When gaseous WF2Cl3⁻ (triplet, anion of: trichlorodifluorotungsten) is calculated with ωB97X-D3(BJ), the zero-point vibrational energy (ZPVE) is 0.209 eV, the lowest harmonic vibrational frequency is 96 cm-1 and the highest vibrational frequency in the harmonic approximation is 658 cm-1.
When gaseous RhF4⁺ (singlet, cation of: rhodium tetrafluoride) is calculated with ωB97X-D3(BJ) (remark: a ground state's spin is unsure), the zero-point vibrational energy (ZPVE) is 0.227 eV, the lowest harmonic vibrational frequency is 69 cm-1 and the highest vibrational frequency in the harmonic approximation is 768 cm-1.
When gaseous SiF3(OMe)⁻ (doublet, anion of: trifluoro(methoxy)silane) is calculated with ωB97X-D3(BJ) (remark: the ion is at best metastable), the zero-point vibrational energy (ZPVE) is 1.349 eV.
We ran ωB97X-D3(BJ) on gaseous SiF2Br2⁺ (doublet, cation of: dibromodifluorosilane) and found that its zero-point vibrational energy (ZPVE) is 0.239 eV, its lowest harmonic vibrational frequency is 139 cm-1 and its highest vibrational frequency in the harmonic approximation is 1095 cm-1.